{"compound": "LaPtCu₂", "space_group": "R3m, rhombohedral", "system": "keeping the LaNiCu₂ lattice", "method": "DFT-PBEsol", "remark": "without LO-TO splitting", "highest Γ-point phonon frequency [cm-1]": 264}
{"compound": "ordered CdI₁.₅Cl₁.₅", "space_group": "C2, monoclinic", "system": "+3% isotropic strain within the (001) plane", "method": "sX-LDA", "theoretical energy band gap [eV]": 2.98}
{"compound": "YLuPSbO8", "space_group": "I-4m2", "method": "SevenNet-0+D3(BJ) (machine-learned potential)", "heat of formation [eV per atom]": -2.74}
{"compound": "YNb₂Ge₂", "space_group": "I4/mmm, tetragonal", "method": "DFT (r2SCAN)", "remark": "without LO-TO splitting", "highest Γ-point phonon frequency [cm-1]": 275}
{"compound": "HfTiCu", "space_group": "P4/nmm", "method": "DFT (r2SCAN)", "DOS within ~0.2 eV of EF [states/eV per atom]": 0.502, "orientationally averaged unscreened plasma frequency [eV]": 3.195, "Drude ħω_p (ab-plane component) [eV]": 3.538, "product of resistivity and electron mean free path, averaged over directions [10⁻¹⁶ Ω m²]": 19.13, "ab-plane ρ × λ [10⁻¹⁶ Ω m²]": 15.65, "out-of-plane (c-axis) ρλ product [10⁻¹⁶ Ω m²]": 34.47}
{"compound": "InGa₄AlP₆", "space_group": "P3m1, trigonal", "method": "DFT (LDA)", "remark": "doubtful", "electron band mass [m0]": 0.36}
{"compound": "BaCa₂P₂", "space_group": "P3̄m1, trigonal", "system": "under uniaxial strain of +3% in the [112̄0] direction, other dimensions fixed", "method": "SCAN", "theoretical energy band gap [eV]": 1.78}
{"compound": "Al₄N₃P", "space_group": "P4̄3m, cubic", "method": "vdW-DF-cx", "incompressibility [GPa]": 147}
{"compound": "RhCu₃", "space_group": "Pmmm, orthorhombic", "system": "keeping the AuCu₃ lattice", "method": "SCAN+rVV10", "magnetic moment per atom [μB/atom]": 0.17}
{"compound": "beta-CoAl", "system": "+3% isotropic strain within the (111) plane", "method": "AM05", "average volume per atom [Å^3/atom]": 11.8}
{"compound": "Cd₂Mg₃ZnTe₆", "space_group": "P1, triclinic", "method": "DFT-PBEsol", "electron band mass [m0]": 0.12}
{"compound": "CsK₂OCl", "space_group": "P4/mbm, tetragonal", "method": "DFT (r2SCAN)", "electron band mass [m0]": 0.42}
{"compound": "CaCu₂Ga₃", "space_group": "P6/mmm, hexagonal", "method": "DFT (LDA)", "DOS within ~0.2 eV of EF [states/eV per atom]": 0.240}
{"compound": "Ti₂ZnAl₃", "space_group": "P6₃/mmc, hexagonal", "system": "keeping the Sc₂ZnAl₃ lattice", "method": "DFT-PBEsol", "DOS within ~0.4 eV of EF [states/eV per atom]": 0.724}
{"compound": "Pb₃Si₄Ge", "space_group": "Pm, monoclinic", "method": "hybrid DFT (HSE06)", "theoretical energy band gap [eV]": 0.00}
{"compound": "Rb2SF4Br2", "space_group": "I4/mmm", "method": "vdW-DF3-opt2", "remark": "doubtful", "electron band mass [m0]": 0.39}
{"compound": "BeZnGe2Bi4", "space_group": "I-4", "method": "mBEEF", "DOS within ~0.2 eV of EF [states/eV per atom]": 0.085}
{"compound": "ordered HgS₀.₂₅Se₀.₂₅Te₀.₅", "space_group": "R3m, rhombohedral", "method": "PET-OMat-S (machine-learned potential)", "heat of formation [eV per atom]": -0.13}
{"compound": "TaVGa", "space_group": "Imma, orthorhombic", "method": "DFT-PBEsol", "heat of formation [eV per atom]": -0.25}
{"compound": "CaInSCl", "space_group": "R3m, rhombohedral", "method": "optPBE-vdW", "lowest Γ-point phonon frequency excluding acoustic modes (imaginary reported as negative) [cm-1]": 57.73}
{"compound": "Zr2ZnGe", "space_group": "P4/mmm", "method": "MACE-MPA-0 (machine-learned potential)", "lowest Γ-point phonon frequency excluding acoustic modes (imaginary reported as negative) [cm-1]": 93.15}
{"compound": "ordered CuAl₀.₅Ga₀.₅Cl₄", "space_group": "C2, monoclinic", "method": "r2SCAN+D4+SOC", "remark": "doubtful: it relaxed to a cell whose proportions differ from the given one's by over 8%", "average volume per atom [Å^3/atom]": 23.9}
{"compound": "LiAlGe", "space_group": "F4̄3m, cubic", "system": "keeping the LiAlSi lattice", "method": "DFT (LDA)", "DOS within ~0.2 eV of EF [states/eV per atom]": 0.032}
{"compound": "Ta2VGe6", "space_group": "C222", "method": "r2SCAN+rVV10", "heat of formation [eV per atom]": -0.19}